First-principles data

At the ωB97X-D3(BJ) level, the reactant complex of the gas-phase abstraction Ti(CH3)Cl3 + Cl → Ti(CH2)Cl3 + HCl (doublet) shows a net spin population (α − β) on the first reactant moiety of 0.51.